Relaxed structures from a DFT study of Ga on P's site in GaP (F-43m)

They can include metastable forms and reference structures, such as a clean host or a free molecule. Learned potentials proposed many of the starting structures, and made any amorphous part.

A periodic cell (Ga109P107, charge -1, net moment 1 μB), relaxed in HSE06:
216
Lattice="0 0 16.3558 0 16.3559 0 -16.3559 0 0" pbc="T T T"
Ga -5.435 0 0
Ga -13.631 2.727 0.012
Ga -8.178 2.725 -0.001
Ga -2.747 2.73 0.011
Ga -10.904 5.45 0
Ga -5.456 5.457 0
Ga -0.004 5.452 0.004
Ga -13.628 8.177 -0.001
Ga -8.182 8.176 -0.001
Ga -2.725 8.184 0
Ga -16.353 10.916 0
Ga -10.902 10.903 0
Ga -5.45 10.904 0.006
Ga -13.638 13.612 0.018
Ga -8.17 13.631 0.001
Ga -10.907 16.351 0.005
P -4.079 12.272 1.329
P -14.993 1.367 1.382
P -9.541 1.362 1.364
P -4.128 1.406 1.377
P -12.264 4.092 1.368
P -6.835 4.109 1.361
P -1.366 4.09 1.366
P -14.993 6.816 1.364
P -9.542 6.813 1.361
P -4.09 6.818 1.362
P -12.246 9.521 1.361
P -6.821 9.536 1.36
P -1.361 9.546 1.361
P -14.956 12.224 1.383
P -9.538 12.268 1.362
Ga -1.401 14.943 1.411
P -12.27 14.989 1.366
P -6.807 14.995 1.361
Ga -8.17 -0.001 2.725
Ga -2.698 0.084 2.714
Ga -10.902 2.724 2.729
Ga -0.011 2.729 2.745
Ga -5.477 2.752 2.722
Ga -13.628 5.457 2.73
Ga -8.185 5.462 2.727
Ga -2.729 5.453 2.729
Ga -10.892 8.173 2.728
Ga -5.449 8.185 2.726
Ga 0 8.185 2.726
Ga -13.605 10.877 2.723
Ga -8.169 10.91 2.726
Ga -2.715 10.933 2.718
Ga -16.307 13.627 2.728
Ga -10.905 13.627 2.729
Ga -5.415 13.642 2.713
Ga -13.638 16.338 2.744
P -12.266 1.363 4.09
P -6.816 1.367 4.092
P -1.372 1.413 4.139
P -14.989 4.096 4.093
P -9.54 4.091 4.091
P -4.095 4.096 4.095
P -12.261 6.816 4.092
P -6.815 6.82 4.089
P -1.362 6.818 4.089
P -14.987 9.536 4.095
P -9.534 9.543 4.088
P -4.081 9.552 4.08
P -12.262 12.261 4.095
P -6.799 12.278 4.077
P -1.333 12.253 4.102
P -14.957 14.973 4.131
P -9.538 14.993 4.088
P -4.077 15.027 4.081
Ga -16.352 -0.001 5.44
Ga -2.726 8.185 5.449
Ga -5.445 10.911 5.445
Ga -8.169 13.63 5.446
Ga -2.715 13.638 5.422
Ga -10.902 0 5.453
Ga -13.631 2.725 5.454
Ga -8.178 2.725 5.453
Ga -2.724 2.756 5.482
Ga -10.903 5.451 5.454
Ga -5.453 5.458 5.452
Ga 0.001 5.457 5.455
Ga -13.628 8.177 5.454
Ga -8.175 8.182 5.452
Ga -10.898 10.904 5.452
Ga -0.005 10.893 5.463
Ga -13.605 13.633 5.478
Ga -5.449 16.349 5.45
P -14.992 1.363 6.818
P -9.542 1.366 6.817
P -4.093 1.368 6.818
P -12.266 4.089 6.817
P -6.816 4.092 6.815
P -1.36 4.112 6.837
P -14.989 6.815 6.82
P -9.539 6.817 6.815
P -4.09 6.82 6.814
P -12.263 9.541 6.815
P -6.811 9.546 6.81
P -1.361 9.529 6.827
P -14.987 12.261 6.819
P -9.534 12.268 6.812
P -4.081 12.276 6.804
P -12.246 14.994 6.835
P -6.82 14.996 6.819
P -1.361 14.995 6.81
Ga -13.628 0.001 8.179
Ga -8.181 0.001 8.179
Ga -2.725 0 8.171
Ga -16.354 2.727 8.179
Ga -10.906 2.725 8.181
Ga -5.455 2.726 8.178
Ga -13.63 5.449 8.181
Ga -8.178 5.452 8.178
Ga -2.729 5.464 8.185
Ga -10.903 8.178 8.178
Ga -5.453 8.182 8.174
Ga 0.001 8.173 8.183
Ga -13.628 10.902 8.179
Ga -8.175 10.904 8.174
Ga -2.726 10.907 8.171
Ga -10.892 13.628 8.183
Ga -5.449 13.629 8.171
Ga 0 13.63 8.171
P -12.268 1.364 9.546
P -6.82 1.366 9.54
P -1.364 1.363 9.54
P -14.991 4.087 9.546
P -9.542 4.09 9.542
P -4.093 4.093 9.539
P -12.266 6.814 9.542
P -6.816 6.817 9.539
P -1.362 6.813 9.543
P -14.989 9.537 9.541
P -9.539 9.541 9.539
P -4.09 9.542 9.535
P -12.261 12.264 9.54
P -6.815 12.267 9.535
P -1.362 12.267 9.538
P -14.993 14.992 9.54
P -9.542 14.995 9.543
P -4.089 14.994 9.538
Ga -10.905 0 10.906
Ga -5.456 0 10.899
Ga -13.633 2.722 10.91
Ga -8.182 2.725 10.906
Ga -2.73 2.727 10.899
Ga -10.906 5.45 10.906
Ga -5.455 5.452 10.904
Ga 0 5.453 10.903
Ga -13.63 8.175 10.907
Ga -8.178 8.178 10.903
Ga -2.729 8.171 10.892
Ga -10.903 10.902 10.905
Ga -5.453 10.904 10.898
Ga 0.001 10.901 10.899
Ga -13.629 13.626 10.899
Ga -8.185 13.628 10.894
Ga -2.729 13.627 10.903
Ga -0.004 16.352 10.905
P -1.36 9.519 12.243
P -6.835 14.995 12.246
P -14.998 1.359 12.272
P -9.546 1.363 12.27
P -4.094 1.366 12.259
P -12.27 4.086 12.27
P -6.819 4.089 12.267
P -1.37 4.098 12.258
P -14.991 6.81 12.268
P -9.543 6.814 12.266
P -4.093 6.817 12.262
P -12.266 9.539 12.267
P -6.816 9.541 12.264
P -14.989 12.264 12.26
P -9.541 12.265 12.264
P -4.095 12.261 12.26
P -12.264 14.988 12.264
P -1.366 14.99 12.266
Ga -8.178 0.001 13.63
Ga -10.911 2.721 13.635
Ga -5.454 2.725 13.631
Ga -0.012 2.736 13.62
Ga -13.633 5.446 13.634
Ga -8.182 5.449 13.63
Ga -2.73 5.457 13.629
Ga -16.354 8.177 13.629
Ga -10.906 8.175 13.63
Ga -5.455 8.178 13.629
Ga -13.631 10.902 13.631
Ga -8.178 10.903 13.63
Ga -2.724 10.874 13.6
Ga -10.902 13.626 13.632
Ga -5.477 13.633 13.604
Ga -0.012 13.611 13.628
Ga -13.632 16.344 13.631
Ga -2.747 16.344 13.627
P -1.373 12.217 14.944
P -12.275 1.357 14.999
P -6.815 1.361 14.994
P -1.39 1.384 14.972
P -14.998 4.084 14.997
P -9.546 4.086 14.992
P -4.094 4.097 14.989
P -12.268 6.81 14.992
P -6.821 6.815 14.989
P -1.364 6.816 14.992
P -14.992 9.538 14.993
P -9.542 9.539 14.99
P -4.093 9.537 14.987
P -12.266 12.266 14.993
P -6.817 12.263 14.988
P -14.995 14.975 14.991
P -9.541 14.992 14.994
P -4.128 14.978 14.951
Ga -16.33 0.063 16.296
Ga -2.7 13.639 16.275

A periodic cell (Ga109P107, charge +1, net moment 3 μB), relaxed in HSE06:
216
Lattice="0 0 16.3558 0 16.3559 0 -16.3559 0 0" pbc="T T T"
Ga -13.624 2.723 0.003
Ga -8.196 2.728 -0.001
Ga -10.91 5.454 0.003
Ga -13.626 8.18 0.002
Ga -8.2 8.2 0.008
Ga -2.728 8.196 -0.002
Ga -16.354 10.907 0.002
Ga -10.908 10.908 0.003
Ga -5.454 10.91 0.003
Ga -13.626 13.626 0.003
Ga -8.18 13.626 0.002
Ga -2.723 13.624 0.003
Ga -16.334 16.334 0.009
Ga -10.908 16.354 0.002
Ga -2.613 2.613 0.113
Ga -5.56 5.56 0.11
P -4.102 1.34 1.386
P -14.989 1.362 1.364
P -9.544 1.361 1.365
P -12.267 4.089 1.365
P -6.839 4.077 1.387
P -1.34 4.102 1.386
P -14.99 6.817 1.365
P -9.545 6.817 1.364
P -4.077 6.839 1.387
P -12.267 9.543 1.365
P -6.817 9.545 1.364
P -1.361 9.544 1.365
P -14.992 12.267 1.365
P -9.543 12.267 1.365
P -4.089 12.267 1.365
P -12.267 14.992 1.365
P -6.817 14.99 1.365
P -1.362 14.989 1.364
Ga -8.179 -0.001 2.727
Ga -16.334 2.717 2.747
Ga -10.908 2.724 2.728
Ga -5.451 2.728 2.744
Ga -13.627 5.453 2.728
Ga -8.2 5.462 2.748
Ga -2.728 5.451 2.744
Ga -10.907 8.182 2.73
Ga -5.462 8.2 2.748
Ga 0.001 8.179 2.727
Ga -13.63 10.905 2.728
Ga -8.182 10.907 2.73
Ga -2.724 10.907 2.728
Ga -16.352 13.627 2.73
Ga -10.905 13.63 2.728
Ga -5.453 13.627 2.728
Ga -2.717 16.334 2.747
Ga -13.627 16.352 2.73
P -12.267 1.361 4.09
P -6.817 1.361 4.092
P -1.362 1.362 4.093
P -14.984 4.093 4.098
P -9.55 4.084 4.098
P -4.089 4.089 4.098
P -12.267 6.816 4.09
P -6.816 6.816 4.093
P -1.361 6.817 4.092
P -14.993 9.541 4.089
P -9.542 9.542 4.09
P -4.084 9.55 4.098
P -12.267 12.267 4.09
P -6.816 12.267 4.09
P -1.361 12.267 4.09
P -14.992 14.992 4.09
P -9.541 14.993 4.089
P -4.093 14.984 4.098
Ga -13.626 2.723 5.456
Ga -8.18 2.724 5.456
Ga -2.723 2.723 5.458
Ga -16.354 5.453 5.455
Ga -10.908 5.456 5.457
Ga -5.454 5.454 5.458
Ga -13.63 8.18 5.452
Ga -8.182 8.182 5.456
Ga -2.724 8.18 5.455
Ga -16.354 10.905 5.452
Ga -10.905 10.905 5.453
Ga -5.456 10.908 5.457
Ga -13.629 13.629 5.453
Ga -8.18 13.63 5.452
Ga -2.723 13.626 5.456
Ga -16.352 16.352 5.455
Ga -10.905 16.354 5.452
Ga -5.453 16.354 5.455
P -14.992 1.361 6.815
P -9.543 1.362 6.815
P -4.089 1.361 6.815
P -12.267 4.088 6.815
P -6.817 4.089 6.815
P -1.361 4.089 6.815
P -14.992 6.816 6.815
P -9.542 6.816 6.815
P -4.089 6.817 6.815
P -12.267 9.542 6.815
P -6.816 9.542 6.815
P -1.362 9.543 6.815
P -14.992 12.267 6.815
P -9.542 12.267 6.815
P -4.088 12.267 6.815
P -12.267 14.992 6.815
P -6.816 14.992 6.815
P -1.361 14.992 6.815
Ga -16.354 2.724 8.174
Ga -10.908 2.723 8.174
Ga -5.454 2.723 8.172
Ga -13.625 5.456 8.173
Ga -8.18 5.453 8.175
Ga -2.723 5.454 8.172
Ga -16.352 8.182 8.174
Ga -10.904 8.18 8.178
Ga -5.453 8.18 8.175
Ga -13.629 10.905 8.177
Ga -8.18 10.904 8.178
Ga -2.723 10.908 8.174
Ga -16.354 13.63 8.177
Ga -10.905 13.629 8.177
Ga -5.456 13.625 8.173
Ga -13.63 16.354 8.177
Ga -8.182 16.352 8.174
Ga -2.724 16.354 8.174
P -12.267 1.361 9.539
P -6.817 1.362 9.537
P -1.361 1.361 9.538
P -14.984 4.084 9.532
P -9.55 4.093 9.532
P -4.089 4.089 9.532
P -12.267 6.816 9.54
P -6.817 6.817 9.539
P -1.362 6.817 9.537
P -14.992 9.542 9.54
P -9.541 9.541 9.541
P -4.093 9.55 9.532
P -12.267 12.267 9.54
P -6.816 12.267 9.54
P -1.362 12.267 9.539
P -14.993 14.993 9.541
P -9.542 14.992 9.54
P -4.084 14.984 9.532
Ga 0.001 -0.001 10.903
Ga -13.626 2.724 10.902
Ga -8.2 2.718 10.882
Ga -2.728 2.728 10.886
Ga -16.334 5.462 10.882
Ga -10.907 5.453 10.902
Ga -5.45 5.45 10.887
Ga -13.626 8.182 10.9
Ga -8.179 8.179 10.903
Ga -2.718 8.2 10.882
Ga -16.352 10.907 10.9
Ga -10.904 10.904 10.901
Ga -5.453 10.907 10.902
Ga -13.63 13.63 10.901
Ga -8.182 13.626 10.9
Ga -2.724 13.626 10.902
Ga -5.462 16.334 10.882
Ga -10.907 16.352 10.9
P -4.077 1.339 12.243
P -6.837 4.1 12.244
P -1.339 4.077 12.243
P -4.1 6.837 12.244
P -14.99 1.361 12.265
P -9.545 1.362 12.265
P -12.267 4.089 12.265
P -14.988 6.816 12.265
P -9.543 6.817 12.265
P -12.267 9.542 12.265
P -6.817 9.543 12.265
P -1.362 9.545 12.265
P -14.992 12.267 12.265
P -9.542 12.267 12.265
P -4.089 12.267 12.265
P -12.267 14.992 12.265
P -6.816 14.988 12.265
P -1.361 14.99 12.265
Ga -5.56 2.616 13.522
Ga -2.616 5.56 13.522
Ga -16.338 2.728 13.631
Ga -10.91 2.723 13.628
Ga -13.624 5.454 13.627
Ga -8.195 5.45 13.632
Ga -16.334 8.2 13.62
Ga -10.907 8.18 13.629
Ga -5.45 8.194 13.632
Ga -13.625 10.908 13.626
Ga -8.18 10.907 13.629
Ga -2.723 10.91 13.628
Ga -16.354 13.627 13.629
Ga -10.908 13.625 13.626
Ga -5.454 13.624 13.627
Ga -8.2 16.334 13.62
Ga -2.728 16.338 13.631
Ga -13.627 16.354 13.629
P -6.839 1.339 15.005
P -1.34 1.34 14.979
P -12.267 1.361 14.993
P -14.984 4.089 14.993
P -9.549 4.089 14.993
Ga -4.092 4.093 14.989
P -12.267 6.817 14.993
P -6.837 6.837 14.982
P -1.339 6.839 15.005
P -4.089 9.549 14.993
P -14.984 9.55 14.997
P -9.55 9.55 14.989
P -12.267 12.267 14.994
P -6.817 12.267 14.993
P -1.361 12.267 14.993
P -14.984 14.984 14.989
P -9.55 14.984 14.997
P -4.089 14.984 14.993
Ga -16.338 5.451 16.354
Ga -5.451 16.338 16.354

A periodic cell (Ga109P107, net moment 2 μB), relaxed in HSE06:
216
Lattice="0 0 16.3558 0 16.3559 0 -16.3559 0 0" pbc="T T T"
Ga -10.904 0 0.002
Ga -5.43 0.008 0.011
Ga -13.63 2.72 0.005
Ga -0.007 5.43 0.012
Ga -10.907 5.452 0
Ga -5.544 5.542 0.01
Ga -13.631 8.175 0.003
Ga -8.207 8.207 0.001
Ga -10.91 10.91 0.002
Ga -5.452 10.907 0.001
Ga 0 10.904 0.002
Ga -13.619 13.619 0.004
Ga -8.175 13.632 0.003
Ga -2.721 13.631 0.005
Ga -16.323 16.323 0.009
Ga -2.67 2.674 0.053
P -4.059 1.321 1.404
P -14.981 1.352 1.373
P -9.539 1.363 1.363
P -12.267 4.088 1.364
P -6.814 4.084 1.364
P -1.32 4.059 1.406
P -14.996 6.811 1.361
P -9.542 6.815 1.362
P -4.084 6.813 1.363
P -12.266 9.539 1.363
P -6.815 9.541 1.362
P -1.363 9.539 1.363
P -14.988 12.261 1.366
P -9.539 12.267 1.363
P -4.088 12.267 1.364
P -12.261 14.988 1.366
P -6.81 14.996 1.361
P -1.353 14.981 1.373
Ga -8.173 0.001 2.725
Ga -10.904 2.724 2.726
Ga -5.43 2.715 2.718
Ga -13.631 5.45 2.727
Ga -2.715 5.43 2.719
Ga -8.182 5.451 2.73
Ga -10.905 8.177 2.727
Ga -5.452 8.181 2.729
Ga -0.001 8.173 2.725
Ga -13.628 10.899 2.728
Ga -8.177 10.905 2.727
Ga -2.724 10.904 2.726
Ga -16.35 13.621 2.732
Ga -10.899 13.628 2.728
Ga -5.45 13.631 2.727
Ga -13.621 16.349 2.732
Ga -16.323 2.717 2.759
Ga -2.717 16.324 2.758
P -12.261 1.36 4.094
P -6.81 1.365 4.085
P -1.353 1.353 4.1
P -14.971 4.088 4.11
P -9.543 4.086 4.091
P -4.085 4.085 4.089
P -12.268 6.815 4.088
P -6.813 6.813 4.087
P -1.365 6.81 4.085
P -14.993 9.537 4.089
P -9.541 9.541 4.086
P -4.086 9.543 4.091
P -12.265 12.265 4.089
P -6.815 12.268 4.087
P -1.36 12.261 4.094
P -14.988 14.988 4.093
P -9.537 14.993 4.089
P -4.088 14.972 4.11
Ga -8.175 2.723 5.45
Ga -5.449 5.449 5.449
Ga -8.179 8.179 5.448
Ga -5.45 -0.001 5.451
Ga -13.619 2.722 5.463
Ga -2.721 2.72 5.451
Ga 0.001 5.45 5.451
Ga -10.906 5.453 5.45
Ga -13.63 8.177 5.452
Ga -2.723 8.175 5.45
Ga -16.353 10.899 5.454
Ga -10.903 10.903 5.452
Ga -5.453 10.906 5.45
Ga -13.627 13.627 5.455
Ga -8.177 13.63 5.451
Ga -2.722 13.619 5.463
Ga -16.35 16.35 5.461
Ga -10.899 16.353 5.454
P -14.988 1.36 6.821
P -9.539 1.363 6.815
P -4.088 1.362 6.815
P -12.265 4.09 6.817
P -6.815 4.089 6.812
P -1.362 4.088 6.815
P -14.994 6.815 6.814
P -9.544 6.818 6.809
P -4.089 6.815 6.812
P -12.268 9.541 6.813
P -6.818 9.544 6.809
P -1.363 9.539 6.815
P -14.992 12.265 6.817
P -9.541 12.268 6.813
P -4.09 12.265 6.817
P -12.265 14.992 6.817
P -6.815 14.994 6.814
P -1.36 14.988 6.821
Ga -8.177 -0.001 8.177
Ga -2.724 0 8.178
Ga -10.91 2.724 8.172
Ga -5.452 2.725 8.174
Ga 0 2.724 8.178
Ga -13.631 5.453 8.175
Ga -8.183 5.454 8.169
Ga -2.725 5.452 8.174
Ga -10.906 8.179 8.175
Ga -5.454 8.183 8.169
Ga 0.001 8.177 8.177
Ga -13.63 10.903 8.178
Ga -8.179 10.906 8.175
Ga -2.724 10.91 8.172
Ga -16.353 13.628 8.182
Ga -10.903 13.63 8.178
Ga -5.453 13.631 8.175
Ga -13.628 16.353 8.182
P -12.266 1.363 9.542
P -6.815 1.364 9.54
P -1.363 1.363 9.542
P -14.99 4.086 9.539
P -9.558 4.096 9.523
P -4.091 4.091 9.537
P -12.273 6.818 9.537
P -6.824 6.824 9.527
P -1.364 6.815 9.54
P -14.995 9.541 9.541
P -9.545 9.545 9.537
P -4.096 9.558 9.524
P -12.268 12.268 9.54
P -6.818 12.272 9.538
P -1.363 12.266 9.543
P -14.993 14.993 9.545
P -9.541 14.995 9.541
P -4.086 14.991 9.539
Ga -10.905 -0.001 10.904
Ga -0.001 0.001 10.908
Ga -13.631 2.723 10.906
Ga -8.208 2.725 10.874
Ga -2.729 2.729 10.901
Ga -16.352 5.451 10.9
Ga -10.913 5.454 10.899
Ga -5.461 5.46 10.882
Ga -13.634 8.179 10.903
Ga -8.183 8.183 10.899
Ga -2.725 8.207 10.875
Ga -10.906 10.906 10.902
Ga -5.454 10.913 10.899
Ga 0.001 10.905 10.905
Ga -13.63 13.63 10.905
Ga -8.179 13.634 10.903
Ga -2.723 13.632 10.907
Ga -5.451 16.352 10.9
P -6.863 4.112 12.219
P -4.112 6.862 12.22
P -14.996 1.365 12.271
P -9.542 1.364 12.266
P -4.084 1.363 12.268
P -12.269 4.089 12.266
P -1.362 4.083 12.268
P -14.995 6.813 12.269
P -9.555 6.824 12.258
P -12.273 9.544 12.264
P -1.364 9.541 12.267
P -6.824 9.554 12.258
P -14.994 12.268 12.267
P -9.544 12.272 12.264
P -4.089 12.269 12.266
P -12.268 14.994 12.267
P -6.813 14.995 12.269
P -1.365 14.996 12.271
Ga -5.543 2.716 13.539
Ga -2.713 5.543 13.538
Ga -13.631 -0.001 13.632
Ga -10.907 2.725 13.629
Ga -13.633 5.449 13.633
Ga -8.2 5.461 13.621
Ga -16.352 8.182 13.63
Ga -10.913 8.183 13.627
Ga -5.461 8.2 13.621
Ga -13.631 10.906 13.629
Ga -8.183 10.913 13.628
Ga -2.725 10.907 13.629
Ga -10.906 13.631 13.629
Ga -5.449 13.633 13.633
Ga 0.001 13.631 13.632
Ga -8.182 16.352 13.63
Ga -2.715 0.007 13.651
Ga -0.007 2.714 13.651
P -1.32 1.32 15.022
P -12.267 1.362 14.994
P -6.814 1.362 14.998
Ga -4.039 4.038 15.043
P -14.992 4.085 14.997
P -9.545 4.091 14.991
P -12.269 6.815 14.992
P -1.362 6.814 14.998
P -6.863 6.863 14.97
P -14.991 9.543 14.996
P -4.091 9.545 14.991
P -9.558 9.558 14.986
P -12.265 12.265 14.991
P -6.815 12.269 14.992
P -1.362 12.267 14.994
P -14.971 14.971 14.994
P -9.543 14.991 14.995
P -4.085 14.992 14.997
Ga -8.181 2.729 16.353
Ga -2.729 8.181 16.353

A periodic cell (Ga109P107, charge -1, net moment 1 μB), relaxed in HSE06:
216
Lattice="0 0 16.3558 0 16.3559 0 -16.3559 0 0" pbc="T T T"
Ga -10.908 -0.001 0.004
Ga -5.433 0.009 0.018
Ga -13.636 2.726 0
Ga -8.179 2.738 0.019
Ga -2.723 2.677 0.004
Ga -10.904 5.455 0.004
Ga -13.636 8.175 0.001
Ga -10.913 10.911 0.002
Ga -5.451 10.897 0
Ga -0.005 10.895 0
Ga -13.624 13.618 0.002
Ga -8.175 13.629 0.004
Ga -2.722 13.631 0.004
P -4.069 1.327 1.406
P -14.988 1.358 1.369
P -9.547 1.36 1.367
P -12.269 4.089 1.364
P -6.863 4.099 1.414
P -1.349 4.06 1.377
P -15.003 6.807 1.354
P -9.547 6.821 1.369
P -4.122 6.805 1.358
P -12.272 9.541 1.363
P -6.819 9.543 1.367
P -1.374 9.525 1.352
P -14.995 12.26 1.363
P -9.543 12.267 1.366
P -4.089 12.265 1.363
P -12.267 14.987 1.366
P -6.814 14.993 1.364
P -1.357 14.988 1.369
Ga -8.176 0.001 2.728
Ga -16.344 2.731 2.738
Ga -10.908 2.725 2.729
Ga -5.451 2.723 2.715
Ga -2.733 5.442 2.697
Ga -13.636 5.453 2.723
Ga -10.909 8.179 2.727
Ga -5.445 8.176 2.726
Ga -0.006 8.171 2.719
Ga -13.633 10.901 2.727
Ga -8.177 10.904 2.727
Ga -2.725 10.895 2.721
Ga -10.902 13.63 2.729
Ga -5.451 13.628 2.728
Ga 0 13.624 2.726
Ga -13.628 16.354 2.728
Ga -8.207 5.45 2.757
Ga -2.728 16.331 2.753
P -12.266 1.359 4.094
P -6.814 1.363 4.092
P -1.357 1.357 4.094
P -14.98 4.088 4.102
P -9.564 4.086 4.112
P -4.09 4.087 4.085
P -12.272 6.816 4.088
P -6.82 6.819 4.093
P -1.371 6.807 4.079
P -14.997 9.537 4.085
P -9.543 9.543 4.089
P -4.091 9.547 4.095
P -12.268 12.266 4.09
P -6.817 12.268 4.092
P -1.363 12.26 4.087
P -14.992 14.989 4.09
P -9.54 14.993 4.092
P -4.09 14.972 4.11
Ga -2.726 2.726 5.446
Ga -5.451 5.451 5.446
Ga -0.003 5.453 5.446
Ga -13.633 8.179 5.449
Ga -2.725 8.175 5.446
Ga 0.001 10.901 5.449
Ga -10.9 0 5.455
Ga -5.452 -0.002 5.454
Ga -13.624 2.725 5.458
Ga -8.178 2.725 5.454
Ga -10.915 5.455 5.459
Ga -8.178 8.181 5.453
Ga -10.904 10.905 5.453
Ga -5.452 10.908 5.454
Ga -13.629 13.629 5.453
Ga -8.177 13.632 5.455
Ga -2.724 13.618 5.458
Ga -16.353 16.354 5.454
P -14.988 1.359 6.816
P -9.539 1.362 6.82
P -4.088 1.363 6.815
P -12.264 4.088 6.818
P -6.815 4.09 6.815
P -1.362 4.089 6.813
P -14.993 6.816 6.81
P -9.544 6.819 6.814
P -4.089 6.816 6.813
P -12.268 9.542 6.814
P -6.818 9.547 6.815
P -1.362 9.541 6.81
P -14.992 12.266 6.814
P -9.541 12.269 6.817
P -4.09 12.269 6.817
P -12.265 14.992 6.817
P -6.815 14.994 6.821
P -1.359 14.987 6.814
Ga -13.626 0 8.181
Ga -8.173 0.003 8.184
Ga -2.722 -0.001 8.174
Ga -16.352 2.725 8.173
Ga -10.905 2.727 8.177
Ga -5.447 2.73 8.179
Ga -13.622 5.455 8.167
Ga -8.178 5.456 8.174
Ga -2.722 5.455 8.177
Ga -10.903 8.182 8.179
Ga -5.452 8.183 8.173
Ga 0.001 8.179 8.173
Ga -13.629 10.905 8.178
Ga -8.177 10.908 8.181
Ga -2.724 10.911 8.169
Ga -16.353 13.63 8.179
Ga -10.901 13.632 8.181
Ga -5.451 13.631 8.18
P -12.261 1.362 9.543
P -6.81 1.368 9.547
P -1.359 1.359 9.534
P -14.97 4.086 9.518
P -9.549 4.096 9.533
P -4.085 4.092 9.541
P -12.268 6.819 9.538
P -6.818 6.82 9.534
P -1.357 6.821 9.535
P -14.992 9.543 9.539
P -9.54 9.545 9.542
P -4.091 9.561 9.521
P -12.265 12.269 9.541
P -6.815 12.272 9.545
P -1.36 12.267 9.539
P -14.99 14.993 9.542
P -9.537 14.996 9.545
P -4.083 14.99 9.538
Ga -16.353 0.001 10.906
Ga -10.897 0.003 10.908
Ga -5.44 0.002 10.904
Ga -13.628 2.725 10.904
Ga -8.187 2.737 10.895
Ga -2.706 2.738 10.902
Ga -16.325 5.45 10.874
Ga -10.908 5.456 10.904
Ga -5.44 5.473 10.901
Ga -13.629 8.181 10.904
Ga -8.176 8.181 10.905
Ga -2.729 8.203 10.878
Ga -10.901 10.908 10.905
Ga -5.452 10.905 10.905
Ga 0.002 10.904 10.905
Ga -13.627 13.632 10.905
Ga -8.173 13.637 10.909
Ga -2.722 13.628 10.906
P -6.835 4.116 12.246
P -1.312 4.098 12.218
P -4.075 6.854 12.225
P -14.989 1.363 12.268
P -9.535 1.369 12.271
P -4.07 1.364 12.263
P -12.267 4.09 12.267
P -14.989 6.819 12.262
P -9.548 6.82 12.264
P -12.267 9.547 12.264
P -6.813 9.541 12.269
P -1.359 9.542 12.263
P -14.99 12.268 12.265
P -9.537 12.272 12.267
P -4.088 12.267 12.269
P -12.261 14.994 12.267
P -6.808 15.001 12.273
P -1.362 14.992 12.268
Ga -2.736 5.425 13.547
Ga -13.628 -0.001 13.629
Ga -8.177 0.003 13.642
Ga -2.707 0.008 13.648
Ga -10.903 2.73 13.634
Ga -5.511 2.701 13.568
Ga -0.011 2.723 13.631
Ga -13.636 5.451 13.631
Ga -8.18 5.473 13.642
Ga -10.908 8.182 13.63
Ga -5.451 8.161 13.631
Ga -0.001 8.175 13.637
Ga -13.628 10.907 13.63
Ga -8.177 10.905 13.63
Ga -2.726 10.897 13.631
Ga -16.354 13.628 13.631
Ga -10.901 13.631 13.631
Ga -5.446 13.633 13.636
P -1.32 1.327 15.013
P -12.267 1.363 14.994
P -6.816 1.366 15.011
P -14.997 4.087 14.992
P -9.541 4.092 14.996
Ga -4.039 4.127 15.044
P -12.269 6.816 14.993
P -1.37 6.804 14.96
P -6.856 6.854 15.008
P -14.988 9.546 14.991
P -4.09 9.534 14.992
P -9.561 9.561 14.991
P -12.264 12.269 14.992
P -6.813 12.267 14.994
P -1.363 12.265 14.993
P -14.972 14.972 14.992
P -9.543 14.991 14.998
P -4.085 14.996 14.997
Ga -5.532 5.426 16.347
Ga -0.029 5.441 16.348
Ga -2.738 8.141 16.344
Ga -8.203 8.203 16.353
Ga -16.329 16.331 16.354
